Calculated properties

Within r²SCAN+rVV10, the (116) facet of chalcopyrite-ordered GaSb0.5As0.5 is found to have a surface energy of 0.9 J/m^2.
Bi12Sc11AlO48 (C2) was studied in r²SCANh, where its formation energy from the elements equals -2.1 eV/atom.